Compound, Case, Method, Remark, Result
CO2* → CO* + O* on Ru(0001) precovered with 5.9 O/nm², 1.02 nm² cell, r²SCAN+rVV10//rev-vdW-DF2, "the same calculation in rev-vdW-DF2 missed its lab check on clean surfaces' barriers; the barrier may be too high, as the path starts above the reactants' lowest state", "ETS − EIS, with the adsorbed reactant as initial state 0.88 eV; Ea of the reverse step, with the products adsorbed apart as the reference 1.71 eV; transition-state energy referenced to the vapour-phase reactant 0.39 eV"
the reaction CH3CO* → CH3C* + O* on Mo(110), -, RPBE//rev-vdW-DF2, -, "ETS − EIS, with the adsorbed reactant as initial state 0.23 eV"
reaction Al(Me-amd)Cl* → Al(Me-amd)* + Cl* on Al-terminated θ-CuAl2(001), "Me-amd: N,N'-dimethylacetamidinate", RPBE//rev-vdW-DF2, -, "ETS − EIS, with the adsorbed reactant as initial state 0.88 eV"
the reaction ring-C6* → chain-C6* on Al/Rh-terminated RhAl(110), "chain-C6: a chain of bare carbon atoms, ring-C6: a ring of bare carbon atoms", rev-vdW-DF2, this method missed its lab check, "ETS − EIS, with the adsorbed reactant as initial state 0.49 eV"